A Fe dopant on a Ge site (Fe_{Ge}) in trigonal zinc germanium dinitride (ZnGeN2) [P3m1] (site fraction 1/9) was studied in r²SCAN+rVV10 (remark: doubtful: the moment doesn't fit the electron count, so bands are partly filled on this k-mesh), where its calculated highest occupied to lowest unoccupied eigenvalue gap equals 0.000 eV.

Within PET-OMAD-S+D3(BJ) (machine-learned potential), the (11-20) surface of Li3As [P6/mmm] (9.0 Å film) is found to have a surface energy of 0.78 J m⁻².

Within DFT-PBE, the (010) surface of beta-Ag2Te [P21/c] (4.5 Å film) is found to have an E_vac − E_CBM of 3.90 eV.

Within DFT-r2SCAN, the (110) surface of orthorhombic molybdenum tetraboride (MoB4) [Immm] (thickness t = 10.1 Å) is found to have a surface energy of 2.09 J m⁻².